At the ωB97M-V/C-PCM//B3LYP-D4 level, the aqueous oxidation of the Si-Si bond of SiH-Si at a corner of a ten-atom cage cut from silicon and capped with H, as on a (111) face (a cluster model of silicon) by H2O2 with NH3 (3 further explicit waters, etchant at 1 mol/L, its parts already together, multistep oxidation) (remark: this method missed its lab check) shows a Gibbs free energy of activation ΔG‡ at 25 °C for the greatest climb from the reactants or any previously reached minimum of 80.5 kJ/mol and a log10(k$_{Eyring}$/s⁻¹) per bond at 25 °C with 1 mol/L pre-associated etchant of -1.3.

According to HSE06-D3(BJ)//r2SCAN+rVV10, the reaction Hf* + 4 F* + 2 Htfac(g) → Hf vacancy + HfF2(tfac)2(g) + 2 HF(g) (tfac = trifluoroacetylacetonate) at a top Hf atom (originally bonded to 6 F; already out on the surface, 6.3 Å from its lattice site) on F-covered monoclinic HfO$_{2}$($\bar{1}$11), 18.3 F atoms/nm² (restructured surface, 1.31 nm² supercell) (remark: r2SCAN+rVV10 missed its lab check on which materials etch; the surface has many rebuilt forms, and lower ones may exist; the surface is metastable, as it has a lower form) has an overall ΔE per removed atom of 1.98 eV.

At the r2SCAN+rVV10 level, a single Sn atom adsorbed at the B step edge (triangular microfacet) of Hf(0001) (remark: this method missed its lab check on barriers; the program warned about an electronic state; the slab's magnetism may be an artefact) shows a barrier for adatom descent by rolling over the step edge, from the upper-edge site of 0.971 eV and a downhill exchange barrier at the step, from the upper edge of 0.135 eV.

According to PBEsol ΔSCF on r2SCAN geometries, a Hf atom (bonded to 6 O at 1.99 to 2.17 Å; 2.0 Å from the defect's centre; 3.1 Å into the monoclinic HfO2(010) from the electrode's outer plane) at an O vacancy (4.1 Å into the monoclinic HfO2(010) from the electrode's outer plane) in a stack of monoclinic HfO$_{2}$(010) sandwiched between TiN(001) electrodes with an excess of 7.5 O atoms/nm² (remark: atoms' shifts narrowly missed their lab check; one small model of the interface; includes a wider rearrangement of the stack; atoms move off their sites; the defect has rebonded away from its first site; a lower structure may be missing; the oxide's binding energies are probably too high) has a Hf 4f binding-energy shift from gaseous HfF$_{4}$ (Fermi-level reference for the solid, vacuum-level reference for the gas) of -8.65 eV.

At the hybrid DFT (HSE06) level, silicon dangling bond with two Si neighbors and one O neighbor, near the interface between Si(001) and HfO$_{2}$ (0.4 Å into the Si from interface 1, the upper (001) face of Si against HfO2, total charge 0, reaction: Si-H + H2O → Si-OH + H2) (remark: one path at one site in one model; not checked against measurements) shows a reverse reaction barrier of 2.06 eV.

At the r2SCAN+rVV10 level, the ligand transfer O* + WOF4 → O-WOF3* + F*, which hands F to a top Si atom (originally bonded to 4 O) on amorphous SiO$_{2}$ with 1.4 free OH per nm² (1.45 nm² supercell) (remark: one patch of a glass that a learned potential made; the site is in a strained three-membered ring; the surface is metastable, as it has a lower form) shows a length of the newly formed F-Si bond in the product of 1.60 angstrom and a length of the newly formed W-O bond in the product of 1.85 angstrom.

At the r2SCAN+rVV10 level, the reaction O-H* + O-SnMe(NMe2)2* → (O)2SnMe(NMe2)* + HNMe2 (later ligand exchange; following O-H* + SnMe(NMe2)3 → O-SnMe(NMe2)2* + HNMe2; the grafted Sn is bonded to one O and one OH of the surface) on hydroxylated rutile SnO$_{2}$(110) with 4.7 terminal OH and 4.7 bridging OH per nm² (1.29 nm² supercell) (remark: other bonds change too; sensitive to the slab's thickness) shows a change in the reaction energy on including ZPE, with the products fully separated of 0.08 eV.

According to DFT (r2SCAN), an O atom (of a hydroxyl; neighbours Ga at 1.88 Å (which has 4 O), Ga at 1.91 Å (5 O); H at 0.984 Å; 0.98 Å from the defect) at interstitial H (charge +1; as a hydroxyl; nearest metals Ga at 2.6 Å, Ga at 2.6 Å, Ga at 2.7 Å, Ga at 3.1 Å and In at 3.3 Å) in amorphous In-Ga-O with In:Ga = 1:2 (remark: not checked against measurements; a learned potential made the glass; includes a lasting rearrangement of the glass; without the cell's charged background, about 0.2 eV higher per unit of positive charge; with the core hole its sign may differ) has an initial-state O 1s core-level shift (CLS) from the mean O binding energy in the defect-free film of 0.79 eV and an initial-state contribution to the O 1s binding energy shift, referenced to the same atom with no defect present of 0.75 eV.

According to r2SCAN+rVV10//rev-vdW-DF2, CHC(CF$_{3}$)(O)O* dissociation to CHC(CF$_{3}$)O* + O* at the (100) surface of iridium (remark: the same calculation in rev-vdW-DF2 missed its lab check; the barrier may be too low, as DFT didn't follow the whole path) has a forward activation barrier from the adsorbed reactant of 0.22 eV.

According to r2SCAN + one-dimensional multiphonon theory with HSE06 coupling, Os substituting for Ti in rutile TiO$_{2}$ [#136] (net magnetization 2 μB (q = 0), 1 μB (q = -1)) (remark: depends on the cell's size; the host also self-traps holes; other routes probably dominate; such values missed their lab check badly, and real capture can be far faster) has a hole capture cross-section σ$_{p}$ at 300 K via direct multiphonon emission, defect charge q = -1 before capture of 3.5e-24 cm².

At the optB86b-vdW level, a parallel bilayer of GaSe-type AlS on PtS2 sliding from AbC AbbA to AbC BccB stacking (sites lettered from the bottom, anions in capitals, strained to a common lattice) (remark: not checked against measurements) shows an a-axis lattice constant of 3.553 angstrom, a change in the potential step ΔV = V(vacuum above) − V(vacuum below) of -128.5 mV, a magnitude of ΔP_2D/2 on switching (out-of-plane dipole per unit area) of 0.569 pC/m and a peak interlayer shear stress (out of AbC AbbA stacking) of 402 MPa.

According to r2SCAN molecular dynamics, a recoil event initiated on the oxygen sublattice of HfO$_{2}$ (monoclinic baddeleyite, a < b < c, β = 99°, 3-fold coordinated by Hf, 192-atom cell at 0 K, recoil about 3° off [$\bar{1}$00] and 59° from the nearest bond direction, path passing 1.0 Å from the Hf atom 3.4 Å ahead) (remark: the pseudopotentials are a few % off in the closest collision) has a maximum kinetic energy of any atom other than the PKA at a recoil energy of 39.1 eV of 6.0 eV and a maximum kinetic energy of any atom other than the PKA at a recoil energy of 42.8 eV of 8.7 eV.

At the PBEsol on HSE06 geometries level, the Sc-B pair (Sc$_{Si}$–B$_{C}$) in 4H-SiC (4H polytype, charge -1, spin 1/2, on the hexagonal site of C and the quasi-cubic site of Si, about Cs symmetry, nucleus: Si with 3 C at 1.88 to 1.89 Å and 1 B at 1.91 Å, 1.91 Å from the atom with the most spin) shows a local spin population from Voronoi analysis of 0.025 electrons.

According to r2SCAN+rVV10 on rescaled r2SCAN geometries, interstitial P diffusion in OsAl [#221] (remark: not checked against measurements) has an E$_{m}$ (3D diffusion, without ZPE) of 0.54 eV and a ZPE-corrected 3D migration barrier (ZPE from r2SCAN) of 0.51 eV.

At the HISS level, C_O defect near the interface between amorphous SiO$_{2}$ and the amorphous InGaZnO$_{4}$ beneath it (6.4 angstroms inside the InGaZnO$_{4}$ (amorphous) from interface 2) (remark: one site in one model; one charge is only metastable; the glass itself may hold the carrier; includes a wider rearrangement of the stack; an unsure charge correction; the same calculation in HSE06 missed its lab check) shows a thermodynamic transition level ε(+4/+2) relative to the valence band maximum of amorphous InGaZnO$_{4}$ of 3.59 eV.

According to LAK on r2SCAN geometries, an O atom (bonded to 2 In, 1 Ga and 1 Zn; 3.07 Å from the defect) at an O vacancy holding one H (charge +1; as H on metal; the missing O was bonded to 2 Ga and 1 Zn; nearest metals Ga at 1.8 Å, Zn at 1.9 Å, Ga at 2.8 Å, Ga at 3.2 Å and In at 3.5 Å) in In-Ga-Zn oxide (amorphous, 10:1:1 metal atomic ratio) (remark: such values missed their lab check; a learned potential made the glass) has a ¹⁷O quadrupolar coupling constant C_Q of 3.94 MHz.

According to RPBE, a substitutional scandium impurity at the Σ5 (310)[001] symmetric tilt grain boundary in face-centered cubic copper (boundary area 0.20 nm² per scandium atom, laterally clamped tension normal to the boundary at 0 K, bicrystal with 40 sites, least width 3.6 Å, boundary spacing 12 Å, clean bicrystal length as gauge length, tension counted positive) has a normal stress σ at a strain of 0% of -2.5 GPa, a normal stress σ at a strain of 3% of 1.7 GPa, a normal stress σ at a strain of 6% of 5.3 GPa, a normal stress σ at a strain of 9% of 8.4 GPa, a normal stress σ at a strain of 12% of 11.0 GPa and a normal stress σ at a strain of 15% of 12.8 GPa.

According to r2SCAN+rVV10, a Cl atom (bonded to Si, and to Rh of the surface; one of 2 alike) of intact adsorbed SiMe2Cl2 on clean Rh(111) surface (coverage 1.01 × 10¹⁴ cm⁻²) (remark: at best metastable, as a reacted form is lower) has a bond distance R(Cl–Si) of 2.08 angstrom, a length of the Cl-Rh bond to the substrate of 2.60 angstrom and a Δz above the uppermost heavy atom of the adsorbate-free surface of 2.6 angstrom.

At the PBEsol on HSE06 geometries level, a Ru interstitial in sapphire (Al$_{2}$O$_{3}$) (charge +1, spin 1/2, about Ci symmetry, nucleus: Al with 6 O at 1.84 to 2.05 Å, 2.84 Å from the atom with the most spin, mean of 2 alike) (remark: the isotropic part lacks core polarization) shows an isotropic component of the aluminum-27 hyperfine interaction of -2.94 MHz and a b(²⁷Al) = (A$_{∥}$ − A$_{iso}$)/2 of 0.72 MHz.

At the RPBE//r2SCAN+rVV10 level, the etch step (*N)(*O)2SiF + HF(g) + NH3(g) → (*N)(*O)SiF2 + *OH + NH3(g) (HF breaking the Si-O back bond, with NH3 as the proton's relay) on NH$_{2}$/OH/NH-terminated a-Si$_{2}$N$_{2}$O (1.7, 3.4 and 3.4 groups/nm², respectively) (reactive Si (initial bond lengths to F, O, O, N of 1.59, 1.62, 1.62, 1.70 Å), scission of the 1.62 Å bond, 1.18 nm² supercell) (remark: r2SCAN+rVV10 missed its lab check on barriers; a higher saddle may lie on the way; its edge-sharing tetrahedra may be unusually reactive; one patch of a glass that a learned potential made; one site of one small amorphous model; the saddle covers only a later part of the step; the saddle covers only part of the step; the surface is metastable, as it has a lower form) shows an E$_{a}$,rev (from adsorbed products) of 0.56 eV.

According to HSE06-D3(BJ)//r2SCAN+rVV10, the etch step (*N)2(*NH)Si(NH2) + HCl(g) → (*N)2(*NH)SiCl + NH3(g) (HCl replacing NH2) on a-Si$_{3}$N$_{4}$ (NH$_{2}$ areal density = 4.3 nm⁻², NH areal density = 4.3 nm⁻²) (Si site, reactant r(Si-N) = 1.71, 1.71, 1.81, 1.85 Å, rupture of the 1.71 Å bond, A$_{cell}$ = 1.16 nm²) (remark: not checked against measurements; a proton is already shared or passed in the adsorbed state; one patch of a glass that a learned potential made; one site of one small amorphous model; the surface is metastable, as it has a lower form) has an adsorption energy ΔE$_{ads}$ of the unreacted species (more negative = more strongly bound) of -1.23 eV.

According to r2SCAN on r2SCAN+rVV10 geometries, one N2 molecule in Na$_{2}$Si$_{2}$O$_{5}$ glass (at one cell's bottleneck, in a ring of 2 Na, 4 Si and 6 O atoms, centred 2.23 Å from the nearest atom of the undisturbed glass, closest contact N to Na 2.44 Å) (remark: not checked against measurements; a learned potential made the glass) has a permeation activation energy E$_{P}$ (maximum along the most favorable pathway through the glass, measured from the free gas) of 1.50 eV and a diffusion activation energy E$_{D}$ (maximum along the most favourable pathway through the glass, measured from the most stable site) of 1.60 eV.

According to PBEsol ΔSCF on HSE06 geometries, an O atom (bonded to 1 Zn at 1.98 Å and 3 Hf at 2.06 to 2.55 Å; 2.1 Å from the defect's centre; 1.8 Å into the amorphous HfO2 from the interface) at an O vacancy (charge 0; 0.1 Å into the amorphous HfO2 from the interface) in a stack of amorphous HfO2 on amorphous In3GaZn2O8 (remark: atoms' shifts narrowly missed their lab check; one small model of the interface) has a defect-induced shift in the O 1s binding energy of the same atom of 0.13 eV, an initial-state component of the O 1s CLS vs. the same atom in the defect-free cell of 0.34 eV and a final-state contribution to the O 1s core-level shift relative to the same atom without the defect of -0.21 eV.

At the LAK on r2SCAN geometries level, oxygen-doped P6₃mc InN with 1.39% substitution on the nitrogen sublattice (4.5×10²⁰ dopant atoms/cm³) (neutral dopants arranged periodically, fixed undoped r2SCAN cell, without spin-orbit interaction) (remark: the same calculation in HSE06 missed its lab check) shows a cc component of the optical mass tensor for undoped host bands rigidly filled to the same electron density of 0.307 m_0 and a Drude effective mass transverse to the c axis of the dopant-free host with the same number of electrons in rigid bands of 0.334 m_0.

At the rev-vdW-DF2 level, an ordered monolayer of the alcohol C4H10O (R-OH → RO* + H*, R = butyl, H* on a surface anion) on clean h-La$_{2}$O$_{3}$(0001) surface (4.99 molecules/nm², 2 per cell) (remark: this kind of calculation missed its lab check; such changes were mostly too negative; includes a rearrangement of the surface) shows a vacuum level shift ΔE$_{vac}$ on coating, excluding band bending of -0.90 eV.

At the G0W0@ωB97X-D3(BJ)//ωB97X-D3(BJ) level, gaseous W(CO)4(PF3) (name: tetracarbonyl(trifluorophosphine)tungsten) (remark: not checked against measurements) shows a vertical ionization energy from occupied level 1 (counted from the HOMO, degenerate levels as one) of 8.3 eV, a vertical ionization energy from occupied level 2 (counted from the HOMO, degenerate levels as one) of 8.5 eV, a vertical ionization energy from occupied level 3 (counted from the HOMO, degenerate levels as one) of 12.7 eV, a vertical ionization energy from occupied level 4 (counted from the HOMO, degenerate levels as one) of 14.2 eV, a vertical ionization energy from occupied level 5 (counted from the HOMO, degenerate levels as one) of 14.7 eV and a vertical ionization energy from occupied level 6 (counted from the HOMO, degenerate levels as one) of 15.0 eV.

At the r2SCAN molecular dynamics level, the recoil ejection of ZnF from the surface of initially bare wurtzite ZnO(10-10), then modified (O replaced by 2 F: 6.0 per nm²) (kick along the outward normal to the group ZnF as a whole with ligands that it shared with its neighbours, which has 1 Zn-O, 2 Zn-F and 1 F-Zn bonds to the surface and whose Zn lies 0.75 Å below the highest atom, 1.34 nm² cell at 0 K, one trajectory after a recoil of 12.09 eV) (remark: may be off, as the trajectory didn't conserve energy well) shows an ejection angle from the surface normal as the ZnF$_{2}$ clears the surface of 25 °, an E$_{∥}$ of ZnF$_{2}$ as it clears the surface of 0.24 eV, an internal kinetic energy E$_{kin}$,int of ZnF$_{2}$ on clearing the surface of 0.46 eV, an instantaneous kinetic energy of the substrate atoms as the ZnF$_{2}$ breaks clear of 2.31 eV and a greatest atomic displacement in the substrate at the instant the recoiling ZnF$_{2}$ escapes of 4.19 angstrom.

According to rev-vdW-DF2, Re adatom on a freestanding 2H-MoS$_{2}$ monolayer (remark: the same atoms are lower as another defect; not checked against measurements) has a neutral formation energy referenced to hcp Re of 5.72 eV.

At the r2SCAN+rVV10 on r2SCAN geometries level, one impact of a neutral 25 eV Ar atom on initially bare TiN(100), after adding 8.4 O per nm² (normal incidence, impact parameter 1.91 Å to O (0.2 Å above the top) and 0.89 Å to N (2.0 Å below the top), slab at 0 K) (remark: not checked against measurements; one trajectory, not a mean) shows a residual energy change ΔE (relaxed slab and departed species at rest minus unperturbed slab and free projectile) of 3.23 eV.

At the HISS level, substitutional C on the Ga site near the interface of Si$_{3}$N$_{4}$ on the polar faces of GaN (depth 0.5 Å in the GaN, Ga-polar (0001) face against Si$_{3}$N$_{4}$, interface 1) (remark: one site in one model; shallow levels aren't counted; includes a wider rearrangement of the stack) shows a lowest-energy charge state with the Fermi level at the GaN valence band edge of 1 e and a thermodynamically stable charge state at E$_{F}$ = E$_{CBM}$ in GaN of -1 e.

According to DFT (r2SCAN), a Ga atom (bonded to 4 O; 2.76 Å from the defect) at an O vacancy (charge 0; the missing O was bonded to 2 Ga and 1 Zn; nearest metals Zn at 1.3 Å, Ga at 1.6 Å, Ga at 2.8 Å, Ga at 3.2 Å and Ga at 3.5 Å) in amorphous Ga-Zn-O with Ga:Zn = 2:1 (remark: such values missed their lab check; a learned potential made the glass; includes a lasting rearrangement of the glass) has a ⁷¹Ga quadrupole coupling constant (C_Q) of 20.0 MHz and an EFG asymmetry parameter η of 0.42.

According to LAK on r2SCAN geometries, a Ga atom (bonded to 4 O; 2.85 Å from the defect) at an O vacancy holding one H (charge +1; as H on metal; the missing O was bonded to 2 In and 1 Ga; nearest metals Ga at 1.9 Å, In at 1.9 Å, In at 2.5 Å, Ga at 2.9 Å and Zn at 3.0 Å) in In-Ga-Zn oxide (amorphous, 2:3:1 metal atomic ratio) (remark: such values missed their lab check; a learned potential made the glass) has a ⁷¹Ga quadrupole coupling constant (C_Q) of 6.2 MHz.